Crystal	Space group	Functional	Remark	net spin moment [μ_B/atom]
monoclinic N2H2O2	C2/c, no. 15	rev-vdW-DF2	-	0.00
Sr2P2Se6	P21/c	DFT-HSE06	-	0.00
Mg2HgZn2Se5	I-4m2	r²SCAN+rVV10	-	0.00
SrH2Cl4	Fddd	r²SCAN+rVV10	-	0.00
trigonal Sr2MgH6	P-3m1, no. 164	r²SCAN+rVV10	-	0.00
orthorhombic LiClO4 (lithium perchlorate)	Pnma, no. 62	DFT-r2SCAN	-	0.00
orthorhombic Hf3Se4	Cmmm, no. 65	DFT-r2SCAN	-	0.00
CaSi7P10	P1	DFT-r2SCAN	-	0.00
monoclinic Ca3Si4P6	P21/m, no. 11	DFT-r2SCAN	-	0.00
tetragonal Ga4SnSb2Te	I-4, no. 82	r²SCAN+rVV10	-	0.00
orthorhombic PdAu3In	Cmcm, no. 63	DFT-r2SCAN	-	0.00
cubic Hg3Te2Cl2	I213, no. 199	r²SCAN+rVV10	-	0.00
NaCl-type lutetium monobismuthide	-	DFT-r2SCAN	-	0.00
monoclinic Cu3AsSe2S2	C2, no. 5	DFT-r2SCAN	-	0.00
Mn3Pd12Cd	P4/mmm	DFT-r2SCAN	the magnetic order is undecided	0.00
orthorhombic Mn2Pd3	Cmmm, no. 65	DFT-r2SCAN	-	0.00